DFT results

Compound & Symmetry & Functional & Surface energy by the RPA [J/m²] \\
\hline
HoCd & Pm-3m, no. 221 & RPA on RPBE's orbitals, for r2SCAN's lowest face & 1.22 \\